Calculated properties

Compound  Symmetry  Method  Largest atomic moment [μB]  Magnetisation [T]  Lead of parallel spins over the best other order [meV per magnetic atom]  measured
tetragonal RbFeF3  I4/mcm, No. 140  r²SCAN  3.37  0.00  -49  RbFeF3 (perovskite, Pm-3m): ordered moment = 4.3 μB (for Fe, neutron diffraction); RbFeF3 (phase not stated): saturation moment per atom = 0.103 μB (1.46 K, weak spontaneous moment)
Mn4CrS5  Cmc21  r²SCAN  4.15  0.06  -146  -